| Crystal | Space group | System | Functional | Result | measured |
|---|---|---|---|---|---|
| WMoC | P3m1 | - | r²SCAN | V/N 12.5 Å^3/atom | - |
| zinc-blende GaAs | F-43m | +2.4% uniaxial strain along [110] | GGA-PBEsol | bulk modulus B0 66 GPa | unstrained GaAs (F-43m): bulk modulus 75.5 GPa |